| compound | symmetry | system | method | theoretical energy band gap [eV] |
|---|---|---|---|---|
| L12 VPd<sub>3</sub>(111) surface | - | 8.9 Å film | r²SCAN+rVV10 | 0.0 |
| VSn<sub>2</sub>Se<sub>6</sub> | P-31m | - | PBEsol+DMFT | 0.0 |
| ordered Hf<sub>0.8</sub>Zr<sub>0.2</sub>C(001) surface | I4/m | 9.2 Å film | DFT-HSE06 | 0.0 |
| LiAgUF<sub>8</sub> | I-4m2 | - | DFT-PBEsol | 0.9 |